Simulation summary

a free-standing (011) film of 8 cation layers cut from polar orthorhombic (Pca21) HfO2, polar axis c, with 1 × (O replaced by N on the positive face and H⁺ added on the negative face) per 37 Å² cell by r²SCAN+rVV10 (remark: not checked against measurements) -> average Bader charge per cation in cation layer 7 from the P+ surface 2.67 e, average Bader charge per cation in cation layer 8 from the P+ surface 2.61 e
freestanding (101)-oriented ZrO2 thin film 8 cation layers thick, cut from the ferroelectric orthorhombic Pca2_1 phase, polar axis ∥ c, 1 (O → 2 Cl)/37 Å² on each face, +/− faces defined by as-cut P by r²SCAN+rVV10 (remark: not checked against measurements; the film left that phase as it relaxed, and what it became depends on the search) -> average Bader charge per cation in cation layer 7 from the P+ surface 2.66 e, average Bader charge per cation in cation layer 8 from the P+ surface 2.61 e
slab model of the monoclinic Hf0.5Zr0.5O2 (111) surface (P21/c, free-standing, 8 cation layers), Hf and Zr ordered on alternate planes, bare slab with its in-plane cell relaxed, areas taken before relaxation by r²SCAN+rVV10 (remark: not checked against measurements) -> mean QTAIM charge of the cations in cation plane 7 from the surface with the higher vacuum level 2.66 e, mean QTAIM charge of the cations in cation plane 8 from the surface with the higher vacuum level 2.63 e